DFT results

Within r2SCAN, tin substituting for indium together with added hydrogen near the amorphous HfO2/amorphous In3GaZn2O8 interface (1.5 Å from interface 1 on the amorphous In3GaZn2O8 side) (remark: one site in one model; not checked against measurements) is found to have a passivation energy with respect to molecular H2 for EF at midgap of amorphous In3GaZn2O8 (exothermic < 0) of -1.29 eV. Within harmonic transition-state theory on RPBE//rev-vdW-DF2, the reaction Cu(cod)* → Cu(cyclo[CH2CH2CHCHCH2CHCHCH])* + H* on Cu(111) (cod: 1,5-cyclooctadiene) (remark: the barrier may be too low, as DFT didn't follow the whole path) is found to have a 200 °C forward rate constant, log10(k/s⁻¹) of -1.5, a 300 °C forward rate constant, log10(k/s⁻¹) of 1.0, a 400 °C forward rate constant, log10(k/s⁻¹) of 2.8 and a log10 of the reverse rate coefficient in s⁻¹ per surface site at 300 °C, for unit coverages of the reacting species of 8.4. Within PBE0-D3(BJ)//ωB97X-D3(BJ), the gas-phase dissociative electron attachment e⁻ + GeCl2Br → GeClBr + Cl⁻ (remark: not checked against measurements) is found to have a thermochemical threshold at 0 K of -1.44 eV. Within RPBE, N2H4 on clean C54-TiSi2(001) (adsorbed as the whole molecule, 0.64 per square nanometre) (remark: the thin slab distorts; the surface is metastable, as it has a lower form) is found to have a shortest adsorbate–surface N–Ti distance of 2.28 Å. a C dangling bond back-bonded to three Si atoms near the interface of SiO2 on the polar faces of 4H-SiC (model 4) (0.8 Å into the 4H-SiC from interface 2, the C face, (000-1), of 4H-SiC against SiO2, total charge 0, reaction: C• + H2 → C-H + H) was studied in r2SCAN+rVV10 (remark: one path at one site in one model; the same calculation in HSE06 missed its lab check), where its activation barrier in the forward direction equals 0.41 eV, its back-reaction barrier, Eb,rev equals 0.31 eV and its EFS − EIS equals 0.10 eV. the reaction dmbd* + O* → CH3C(CH)C(CH2)CH3* + OH* on Ru(10-11) (dmbd: 2,3-dimethylbutadiene) was studied in r2SCAN+rVV10//rev-vdW-DF2 (remark: the same calculation in rev-vdW-DF2 missed its lab check), where its Ea relative to separately adsorbed reactants equals 1.26 eV. a tetragonal P4mm BaTiO3(001) ferroelectric capacitor with Al(001) electrodes under short-circuit boundary conditions (17 cation planes thick, ending in BaO, fcc Al strained to fit the film, abrupt single-domain model) was studied in TASK on r2SCAN+rVV10 geometries (remark: the same calculation in HSE06 missed its lab check; an electrode reconstructed; sensitive to spin; carriers spilled into the film in r2SCAN+rVV10, so barriers and fields reflect a pinned band edge, not the interface; rough, as the potential in the film isn't linear), where its n-type SBH (polarization away from the interface) equals -0.36 eV, its conduction-band offset from the electrode Fermi level (P toward the interface) equals -0.39 eV, its Schottky barrier for holes ΦBp (P away from the contact) equals 2.93 eV and its depth of the valence-band maximum below the electrode Fermi level (P toward the interface) equals 2.96 eV. Cu replacing In (Cu_In) in c-In2O3 (charge 0, spin 1, on the In site with 6 O at a mean 2.18 Å, about S6 symmetry, nucleus: In with 6 O at 2.18 to 2.19 Å, 5.07 Å from the atom with the most spin, mean of 6 alike) was studied in DD-PBE0 on HSE06 geometries, where its ¹¹⁵In nuclear quadrupole coupling constant equals 154 MHz and its Voronoi atomic spin population ρ equals 0.000 electrons. Si replacing P (Si_P) in InP (charge state -1, free-carrier scattering neglected, defect concentration 1 × 10²⁰ cm⁻³) was studied in PBEsol (partly with r2SCAN force constants) + T-matrix and Boltzmann transport (remark: the same calculation in r2SCAN missed its lab check on dopants that give free carriers; the defect's scattering is probably a little low; the change in the bonds probably reaches beyond the atoms calculated), where its lattice thermal conductivity κL at 200 K equals 60.0 W m⁻¹ K⁻¹, its lattice thermal conductivity κL at 400 K equals 27.5 W m⁻¹ K⁻¹ and its lattice thermal conductivity κL at 600 K equals 16.3 W m⁻¹ K⁻¹. the exit-channel complex of the gas-phase RhCl3 + SiH4 → Rh(SiH3)Cl2 + HCl silylation (S = 0) was studied in PW6B95-D3(BJ)//ωB97X-D3(BJ) (remark: not checked against measurements; a ground state's spin is unsure), where its relative enthalpy ΔH at 298 K (isolated reactants taken as zero) equals -141.8 kJ/mol. tetragonal (P42/nmc) Hf0.5Zr0.5O2 with Ge on 6.25% of the cation sites (clamped to the polar phase's (001) plane at 0% biaxial strain, in its own lowest orientation, one quasi-random Hf15Zr15Ge2O64 cell) was studied in r2SCAN+rVV10 (remark: the tetragonal cell is distorted, and is tetragonal only on average), where its effective CN of O equals 3.0 and its average length of bonds to O equals 2.092 Å. Within ωB97M-V//ωB97X-D3(BJ), the gas-phase dissociative electron attachment e⁻ + Ta(O)Me → TaMe⁻ + O (remark: not checked against measurements; spin-contaminated) is found to have a thermochemical threshold at 0 K of 7.32 eV. The 12 O atoms (those within 4 Å of the defect) at interstitial H (charge -1; as H on metal; nearest metals Ga at 1.6 Å, Ga at 2.5 Å, Ga at 2.5 Å, In at 2.9 Å and Ga at 3.2 Å) in amorphous InGaO_x (In/Ga = 1/1) was studied in r2SCAN (remark: not checked against measurements; a learned potential made the glass; usually not the lowest form at this charge; without the cell's charged background, about 0.2 eV higher per unit of positive charge), where its mean O 1s binding energy shift in the initial-state approximation, relative to the same atoms without the defect equals 0.01 eV. the gas-phase reaction Ge(iPr)4 → Ge(iPr)3 + iPr was studied in a collision-limit estimate on PBE0-D3(BJ) (remark: not checked against measurements), where its log10 of the upper limit to the high-pressure-limit rate constant (s⁻¹) at 200 °C equals -9.6, its log10 of the upper limit to the high-pressure-limit rate constant (s⁻¹) at 300 °C equals -4.2 and its log10 of the upper limit to the high-pressure-limit rate constant (s⁻¹) at 400 °C equals -0.4. YAu2 (I4/mmm, no. 139) was studied in PBEsol, where its lattice parameter a equals 3.681 Å and its c-axis lattice parameter equals 8.944 Å. In experiments on it, a = 3.691, c = 8.959 Å (MoSi2 type). Within HSE06 on r2SCAN geometries, La_i in amorphous LaAlO3 (charge +3, Fermi level at the gap centre, ⟨lowest-energy site⟩ averaged over the simulation cells) (remark: not checked against measurements; a learned potential made the glass) is found to have an E_sol vs. isolated La atom of -8.22 eV. the aqueous cleavage of the Si-Si bond of Si(OH)-Si at a corner of a ten-atom cage cut from silicon and capped with H, as on a (111) face (a cluster model of silicon) by water (3 additional explicit water molecules, pure water, associative mechanism) was studied in r2SCAN-D4/SMD//B3LYP-D4 (remark: this method missed its lab check), where its ΔG‡ at 25 °C (maximum rise in G from the reactants or any prior minimum) equals 96.9 kJ/mol and its log10 of the per-bond transition state theory rate in s⁻¹ at 25 °C in pure H2O equals -4.2. amorphous Ta4N5 with one Ta atom replaced by Sn (mean across local environments, one per site) was studied in r2SCAN (remark: not checked against measurements; a learned potential made the glass; only 2 sites gave a value; sites were chosen for an easy hop of the host's atom), where its solute–vacancy binding energy for an adjacent Ta vacancy (positive = attraction) equals 0.59 eV. a three-coordinated Si dangling-bond site (all three neighbours Si) near the interface of HfO2/SiO2 on a Si(001) substrate (0.4 Å into the Si from interface 1, the upper (001) face of Si against SiO2, total charge 0, reaction: Si-H → bare Si + H in a nearby bond) was studied in r2SCAN (remark: one path at one site in one model; the products have a lower arrangement; the same calculation in HSE06 missed its lab check), where its back-reaction barrier, Eb,rev equals 0.66 eV and its EFS − EIS equals 1.76 eV. An O atom (bonded to 3 In at 2.09 to 2.14 Å) in amorphous InZnO_x (In/Zn = 2/1) (quenched structure 1, no defects) was studied in LAK on r2SCAN geometries (remark: such values missed their lab check; a learned potential made the glass), where its ¹⁷O QCC (C_Q) equals 3.74 MHz. wurtzite-type Al0.67Sc0.33N with zinc substituted on 4.17% and silicon on 4.17% of the cation sites (stress-free, Al28Sc16Si2Zn2N48 SQS supercell, one configuration) was studied in PBEsol, where its clamped static relative permittivity perpendicular to the c axis equals 10.18 and its clamped static relative permittivity along the c axis equals 14.25. Within RPBE//rev-vdW-DF2, CH3CH(CH3)O(ads) on Al3Ti(110) with Al termination (remark: the same calculation in rev-vdW-DF2 missed its lab check) is found to have a formation energy E_f with respect to gaseous CH4, H2O and H2 of 1.75 eV. Within r2SCAN+rVV10//rev-vdW-DF2, CN adsorbed on PtSi(011) with Si termination (axes b < a < c) (lateral cell area: 1.58 nm²) (remark: not checked against measurements; the surface itself rearranges) is found to have an adsorbate formation energy, averaged over all adsorbates at 5.7/nm², with respect to CH4(g), NH3(g) and H2(g) of 2.74 eV and an adsorbate formation energy, averaged over all adsorbates at 6.3/nm², with respect to CH4(g), NH3(g) and H2(g) of 2.85 eV. Within r2SCAN+rVV10, the reaction [C5H4N]* + Hf(NMe2)4 → NMe2* + [C5H4N]Hf(NMe2)3* (Hf(NMe2)4 = tetrakis(dimethylamido)hafnium) at a full inhibitor layer of pyridine (bound by pyridine → C5H4N* + ½ H2; 4.7 per nm²) on bare W(110) (1.48 nm² cell) (remark: not checked against measurements; from a constrained structure, not a true saddle) is found to have a ΔE‡ relative to the separated reactants of 3.49 eV and an activation energy from the adsorbed state of 4.17 eV.